r²SCAN+D3(BJ) predicts that lithium fluorosulfonate (LiSO3F) (space group C2/m, #12) (+0.75% (001) biaxial strain) has a maximum first-shell F–neighbour separation r_max of 1.572 Å and a (001) out-of-plane strain of -0.354 %.
WC gives CaHfNi2 (space group P4/mmm, #123) a near-Fermi-level density of states (DOS, window half-width ≈ 0.2 eV) of 0.637 states/eV per atom and a Fermi velocity averaged over the Fermi surface of 4.106 10⁵ m/s.
DFT-r2SCAN gives Cs3Au2Br (space group Immm) a calculated Eg (direct) of 3.052 eV.
DFT-r2SCAN gives NbW4Mo (space group C2/m, #12) (-1.5% axial strain in the [010] direction) (remark: without LO-TO splitting) a top zone-centre optical mode of 272 cm-1.
rVV10 predicts that VPt2S6 (space group C2/m, #12) (using the SnPt2S6 cell parameters) (remark: without LO-TO splitting) has a top zone-centre optical mode of 314 cm-1.
DFT-PBEsol predicts that Cd2ZrO4 (space group Pbam, #55) has a Debye temperature from elastic constants of 355.0 K.
DFT-r2SCAN gives Co4PtAl5 (space group P4/mmm, #123) (+2.25% [110]/[001] shear strain) a lowest zone-center optical phonon frequency (negative if imaginary) of 59.49 cm-1.
PBEsol+D3 gives Zn5S4Te (space group I-4m2, #119) a hole effective mass (harmonic mean over directions) of 0.443 m₀.
DFT-HSE06 predicts that Hf3VCN3 (space group I4mm, #107) (remark: not the ground state) has a near-Fermi-level density of states (DOS, window half-width ≈ 0.2 eV) of 0.109 states/eV per atom, a spin polarization near the Fermi level of -57.95 % and a maximum site-projected spin moment of 2.052 Bohr magnetons.
r²SCAN+SOC gives PbSn2ZnS4 (space group Cm, #8) (+3% equibiaxial strain in (100), other strain components zero) an E_strain of 9.373 meV per atom and an average of the two in-plane principal stresses (tension taken as positive) of 1.804 GPa.
PET-OMat-S (machine-learned potential) predicts that GaAl2N3 (space group P63mc, #186) (P = 12 GPa) has an atomic volume of 10 Å³ per atom.
DFT-r2SCAN predicts that Li2Cd2PBi (space group R3m, #160) has a near-Fermi-level density of states (DOS, window half-width ≈ 0.2 eV) of 0.025 states/eV per atom.
DFT-r2SCAN predicts that Pt2Te (space group P63/mmc) has an atomic volume of 20 Å³ per atom.
DFT-r2SCAN predicts that HfZrO4 (space group Pmn21) has a calculated energy band gap of 3.7 eV.
optB88-vdW gives Cu2Al7 (space group P-31m, #162) (remark: doubtful) a near-Fermi-level density of states (DOS, window half-width ≈ 0.2 eV) of 0.318 states/eV per atom.
MACE-MPA-0 (machine-learned potential) predicts that LiAgMgSiSe3Te (space group P1, #1) has a lowest zone-center optical phonon frequency (negative if imaginary) of 45.54 cm-1.